Simulation summary

- Al4Sn2TeS (I-4): r²SCAN (remark: without LO-TO splitting) maximum zone-center phonon frequency (no LO-TO splitting) 344 cm⁻¹
- GeSi5C2 (P3m1): LDA (remark: without LO-TO splitting) maximum zone-center phonon frequency (no LO-TO splitting) 717 cm⁻¹
- Sc2CH2 (P-3m1), -0.5% biaxial strain in the (0001) plane: r²SCAN computed VBM–CBM gap 0.00 eV
- KNaLiVTe4 (I-4): SCAN+rVV10 computed VBM–CBM gap 0.61 eV
- Au2TeS3 (Cc): mBEEF (remark: doubtful: it includes the strain energy of another functional's geometry) heat of formation 0.07 eV atom⁻¹
- MgCdZn2Te4 (I-4): SCAN (remark: doubtful: it includes the strain energy of another functional's geometry) heat of formation -0.60 eV atom⁻¹
- Ca3CoC4 (C2/m): vdW-DF-cx heat of formation -0.15 eV atom⁻¹
- SrCaAuP (F-43m): GW (G0W0 from HSE06) computed minimum direct band gap 1.041 eV
- CH2N4 (P1): HSE06+D3(BJ) (remark: without LO-TO splitting) maximum zone-center phonon frequency (no LO-TO splitting) 3306 cm⁻¹
- Li3ClI2 (Imm2): PET-OMat-S+D3(BJ) (machine-learned potential) heat of formation -1.65 eV atom⁻¹
- SrSnS3 (Pnma): HSE06 computed minimum direct band gap 1.514 eV
- SiGeN2O (P1), +0.75% biaxial strain in the (001) plane: HSE06 (remark: without LO-TO splitting) maximum zone-center phonon frequency (no LO-TO splitting) 971 cm⁻¹
- N2SeS2O2 (C2/c), at 0.5 GPa: HSE06+D3(BJ) computed minimum direct band gap 2.480 eV
- NaBaTa2O6 (P4/mmm): SevenNet-0 (machine-learned potential) bulk modulus B 178 GPa
- SrAuP (P-6m2): r²SCAN cell length a 4.335 Å, lattice parameter c 12.80 Å, mass per unit volume 7.547 g/cm3, ⟨dNN⟩ 2.759 Å
- Nb3MoSi2Ge2 (Pmm2): HSE06 computed VBM–CBM gap 0.00 eV